silicon-rich amorphous SiN:H network in which H makes up 13% of the atoms (Si52N56H16 cell), reaction Si-H + HBr → Si-Br + H2 of one molecule with one Si-H bond, at one 1.48 Å bond picked for a low transition state, with the attacked Si bonded to 1 H and 3 N, and the leaving H to 1 Si, in the product by r2SCAN+rVV10 (remark: the glass is a bond-switching model) => distance from the attacked Si to the molecule's Br 2.25 Å